Simulation summary

rigid-ion Morse (force field) predicts that Ni4TiGeO8 (space group F-43m) (+2.25% biaxial strain in the (111) plane, other dimensions held) has an E(ε) − E(0) of 13.12 meV/atom and a direction-averaged in-plane stress σ_ip (positive for tension) of 8.506 GPa.